We ran ωB97M-V/SMD//B3LYP-D4 on the first transition structure for scission of the Zr-O bond of Zr(OH)₃-OZr(OH)₃, a molecular model of ZrO₂, by the F⁻ ion in water (6 further explicit waters, etchant at 1 mol/L, a path on which the metal first binds the new group; at this point: Zr-F forms) and found that its Zr–O(leaving group) Wiberg bond index is 0.49, its intrinsic atomic orbital partial charge on the central zirconium atom is 1.74 e, its net atomic charge of the leaving O from IAO population analysis is -0.84 e and its forming-bond Zr–F Wiberg index is 0.12.

When the first transition state in the aqueous cleavage of the Zr-O bond of ZrF3-OSi(OH)3 (a cluster model of a silicate of Zr) by F⁻ (3 further explicit waters, etchant at 1 mol/L, a path on which the metal first binds the new group; at this point: Zr-F forms) is calculated with ωB97M-V/SMD//B3LYP-D4, the Zr–O(leaving group) Wiberg bond index is 0.75, the intrinsic atomic orbital partial charge on the central zirconium atom is 1.85 e, the net atomic charge of the leaving O from IAO population analysis is -0.97 e and the forming-bond Zr–F Wiberg index is 0.09.

We ran ωB97M-V/SMD//B3LYP-D4 on the third intermediate in the aqueous cleavage of the Zr-O bond of Zr(OH)3-OZr(OH)3 (a cluster model of ZrO2) by two HF (3 further explicit waters, etchant at 1 mol/L, its parts already together, a path on which the metal first binds the new group; at this point: with the bond whole and a new group other than water on the metal) and found that its Zr–O(leaving group) Wiberg bond index is 0.46 and its net atomic charge of the leaving O from IAO population analysis is -0.82 e.

We ran ωB97M-V/SMD//B3LYP-D4 on the second transition state in the aqueous cleavage of the Zr-O bond of Zr(OH)3-OZr(OH)3 (a cluster model of ZrO2) by F⁻ (4 further explicit waters, etchant at 1 mol/L, a path on which the metal first binds the new group; at this point: Zr-O breaks) and found that its Zr–O(leaving group) Wiberg bond index is 0.10, its intrinsic atomic orbital partial charge on the central zirconium atom is 1.74 e and its net atomic charge of the leaving O from IAO population analysis is -0.86 e.